Calculated properties

At the r2SCAN+rVV10 level, NaBaLaI6 [#143] shows an energy relative to competing phases of 25 meV/atom.
According to r²SCAN, Sc2W2AlC2N [R-3m] has a magnetization M of 0.00 Bohr magnetons per atom.
At the r2SCAN+rVV10 level, Lu2GeTe4 [#227] shows a static relative permittivity of 18.8.
According to r²SCAN, ZrBe13 [Fm-3c] has a formation energy per atom of -0.21 eV/atom.
According to r²SCAN, SrHfN2 [P4/nmm] has a V/N of 16.7 Å3/atom.
At the r²SCAN level, Sm2VO4(PO4) [#12] shows a compression modulus of 138 GPa.
At the HSE06 level, K2TiOF4 [P4mm] shows a static relative permittivity of 7.7.
According to GGA-PBEsol, CaHfS3 (calcium hafnium sulfide) [#63] (gap: HSE06, wavelength: 589, thickness: 500) has a theoretical Kane energy E_P of the lowest direct interband transition of 0.00 eV.
At the r²SCAN level, Ca2ZrTiO6 [#146] shows an ω_max(Γ) without LO-TO splitting of 676 cm⁻¹, a scattering efficiency S of the strongest band at Raman shifts from 120 to 400 cm⁻¹ of 71.8 10⁻⁹ per cm and steradian, a total Raman scattering efficiency in the 120–400 cm⁻¹ range (excluding LO modes) of 323.2 10⁻⁹ per cm and steradian and an area of the most intense Raman band in the 120–400 cm⁻¹ range as a percentage of the full-spectrum area of 11 %.
According to r²SCAN, Ag2PbBr4 [#139] has a static relative permittivity of 24.3.
At the HSE06 level, Ba2NbN3 [#15] shows a theoretical band-gap energy of 2.91 eV.
According to r2SCAN+rVV10, PtSeS [C2/m] has a magnetization M of 0.00 Bohr magnetons per atom.